First-principles data

formula; symmetry; system; functional; remark; result
B20 RuGe; -; Si atom occupying a Ru lattice site (Si_Ru), 1/16 substitution; DFT-PBEsol; -; computed highest occupied to lowest unoccupied eigenvalue gap 0.000 eV
Pb5CdS6; P-3m1; In substituting for Cd, 1 in 4; DFT-PBEsol; -; computed highest occupied to lowest unoccupied eigenvalue gap 0.000 eV
spinel Ga₂ZnO₄; -; Au atom occupying a Ga lattice site (Au_Ga), doped with 12.5% gold; DSH; -; "computed highest occupied to lowest unoccupied eigenvalue gap 3.113 eV; total spin moment m_s of the cell 2 μB; largest local spin magnetic moment μ_spin 0.879 μB"
AlIn₅As₃Sb₃; Pm; neutral missing As atom (V_As) (site 1 of 3), 24-site supercell; hybrid DFT (HSE06); -; computed highest occupied to lowest unoccupied eigenvalue gap 0.000 eV
CdHgSTe; R3m; N atom occupying a S lattice site (N_S), 1/7 substitution; PBEsol+D3(BJ); -; computed highest occupied to lowest unoccupied eigenvalue gap 0.000 eV
Zn₇CdS₅Se₃; P3m1; Sb atom occupying a S lattice site (Sb_S) (site 2 of 5), 1/15 substitution; hybrid DFT (HSE06); -; computed highest occupied to lowest unoccupied eigenvalue gap 0.000 eV
Mo3VSeTe7; P3m1; Sb substituting for Te (site 6 of 7), 1 in 21; r2SCAN+rVV10; -; computed highest occupied to lowest unoccupied eigenvalue gap 0.000 eV
orthorhombic GaLaO₃; -; Ti atom occupying a La lattice site (Ti_La), 1/8 substitution; RS-DDH; -; "computed highest occupied to lowest unoccupied eigenvalue gap 3.496 eV; total spin moment m_s of the cell 1 μB; largest local spin magnetic moment μ_spin 0.831 μB"
Mo3S4; R-3; B substituting for S (4-fold site), 1 in 16; r2SCAN+SOC; -; computed highest occupied to lowest unoccupied eigenvalue gap 0.000 eV
stannite HgCu₂SiTe₄; I4̄2m; Ir atom occupying a Hg lattice site (Ir_Hg), 1/5 substitution; DFT (LDA); -; computed highest occupied to lowest unoccupied eigenvalue gap 0.000 eV
Pb₄S₃Se; R3̄m; -; DFT-PBEsol; -; computed highest occupied to lowest unoccupied eigenvalue gap 0.182 eV
SnPb₃Se₂Te₂; P4mm; -; DFT (r2SCAN); -; computed highest occupied to lowest unoccupied eigenvalue gap 0.198 eV
Nb₂CSTe; P3m1; Sb atom occupying a Te lattice site (Sb_Te), 1/7 substitution; r2SCAN+D3(BJ); -; computed highest occupied to lowest unoccupied eigenvalue gap 0.000 eV
WMo4S8Se2; Cm; Fe substituting for Mo (site 3 of 4), 1 in 12; HSE06+D3(BJ); -; "computed highest occupied to lowest unoccupied eigenvalue gap 0.000 eV; total spin moment m_s of the cell 2 μB; largest local spin magnetic moment μ_spin 3.090 μB"
AlIn₂AsSb₂; P3m1; -; DFT (r2SCAN); -; computed highest occupied to lowest unoccupied eigenvalue gap 0.000 eV
Hf₂S₃Te; -; neutral missing S atom (V_S) (site 1 of 3) in a sheet, 36-site supercell; DFT-PBEsol; -; computed highest occupied to lowest unoccupied eigenvalue gap 0.000 eV
Te; P3₁21; Ca at a substitutional site (Ca_Te), doped with 3.7% calcium; DFT (r2SCAN); doubtful: the k-mesh, or the interpolation on it, may be too coarse; computed highest occupied to lowest unoccupied eigenvalue gap 0.000 eV
In6Te2Se3S; P3m1; Sn substituting for In (site 6 of 6), 1 in 18; HSE06+D3(BJ); -; computed highest occupied to lowest unoccupied eigenvalue gap 0.000 eV
Cd₄Se₃Te; Pc; Bi atom occupying a Te lattice site (Bi_Te), 1/4 substitution; MS1; doubtful: the moment doesn't fit the electron count, so bands are partly filled on this k-mesh; computed highest occupied to lowest unoccupied eigenvalue gap 0.000 eV
SnSrO₃; C222₁; N atom occupying an O lattice site (N_O) (site 1 of 4), 1/24 substitution; r2SCAN50; -; "computed highest occupied to lowest unoccupied eigenvalue gap 5.512 eV; total spin moment m_s of the cell 1 μB; largest local spin magnetic moment μ_spin 0.758 μB"
GaInAgLa; F4̄3m; Cd atom occupying an In lattice site (Cd_In), doped with 25% cadmium; HSE12; -; "computed highest occupied to lowest unoccupied eigenvalue gap 0.000 eV; largest local spin magnetic moment μ_spin 0.157 μB"
Na2SVO4F3; P-1; -; hybrid DFT (HSE06); -; "computed highest occupied to lowest unoccupied eigenvalue gap 3.325 eV; largest local spin magnetic moment μ_spin 1.641 μB"
Pb2SnSe3; P2/m; S substituting for Se (site 3 of 4), 1 in 12; DFT (LDA); -; computed highest occupied to lowest unoccupied eigenvalue gap 0.000 eV
Sn₄Pb₂Se₅Te; P3m1; neutral missing Se atom (V_Se) (site 4 of 5), 36-site supercell; DFT-PBEsol; -; computed highest occupied to lowest unoccupied eigenvalue gap 0.000 eV
GdCsS₂; P6₃/mmc; neutral missing Cs atom (V_Cs), 32-site supercell; B3PW91; -; "computed highest occupied to lowest unoccupied eigenvalue gap 0.000 eV; total spin moment m_s of the cell 55 μB; largest local spin magnetic moment μ_spin 6.853 μB"
W3MoS4Se2Te2; P3m1; -; hybrid DFT (HSE06); -; computed highest occupied to lowest unoccupied eigenvalue gap 0.058 eV
Cd₂Sr₃P₄; C2/m; C atom occupying a P lattice site (C_P) (8-fold site), 1/16 substitution; r2SCAN+D3(BJ)-ATM; -; computed highest occupied to lowest unoccupied eigenvalue gap 0.000 eV
TiFe₃Bi₃PbO₁₂; P1; neutral missing O atom (V_O) (site 12 of 12), 40-site supercell; hybrid DFT (HSE06); not the ground state; "computed highest occupied to lowest unoccupied eigenvalue gap 0.443 eV; total spin moment m_s of the cell 28 μB; largest local spin magnetic moment μ_spin 3.992 μB"
BiIn₂SbTe₄; P2/m; P atom occupying a Te lattice site (P_Te) (next to 2 Bi, 3 In and 1 Sb), 1/16 substitution; MS1; -; computed highest occupied to lowest unoccupied eigenvalue gap 0.000 eV
half-Heusler IrNbGe; -; neutral missing Nb atom (V_Nb), 24-site supercell; DFT-PBEsol; -; computed highest occupied to lowest unoccupied eigenvalue gap 0.000 eV
AgCd2TlS4; I-42m; -; DD-PBE0; -; computed highest occupied to lowest unoccupied eigenvalue gap 1.010 eV
In₂ZnS₄; -; Hg atom occupying an In lattice site (Hg_In) (4-fold site) in a sheet, 1/8 substitution; hybrid DFT (HSE06); -; computed highest occupied to lowest unoccupied eigenvalue gap 0.000 eV